Calculated properties

[r2SCAN] Zr₄C₃N (space group R-3m, #166) (remark: metallic, and in good metals electrons carry most of the heat): electronic thermal conductivity from the Wiedemann–Franz law at 300 K = 52 W m-1 K-1, ratio of bulk modulus to shear modulus = 1.31, vl = 8.44 km/s, vt = 5.19 km/s, average sound velocity = 5.73 km/s, TD = 728 K, κph,min = 1.9 W m-1 K-1
[r2SCAN] TlZn(SO₄)Cl (space group P2₁/c, #14): ratio of bulk modulus to shear modulus = 1.78, vl = 2.73 km/s, vt = 1.55 km/s, average sound velocity = 1.72 km/s, TD = 197 K, κph,min = 0.48 W m-1 K-1
[r2SCAN] SrCa₂Ga (space group Cmcm, #63): principal component of the electric field gradient at the strontium site = -5.39 ×10²¹ V/m², ηQ(Sr) = 0.37, Sr quadrupolar coupling magnitude = 39.8 MHz, highest pure quadrupole resonance frequency of strontium = 6.55 MHz, principal component of the electric field gradient at the gallium site = -4.94 ×10²¹ V/m², ηQ(Ga) = 0.86
[r2SCAN] ScCo₄Ge₂ (space group P4₂/mnm, #136): principal component of the electric field gradient at the scandium site = 1.99 ×10²¹ V/m², ηQ(Sc) = 0.45, Sc quadrupolar coupling magnitude = 10.6 MHz, highest pure quadrupole resonance frequency of scandium = 2.22 MHz, principal component of the electric field gradient at the cobalt site = 1.99 ×10²¹ V/m², ηQ(Co) = 0.32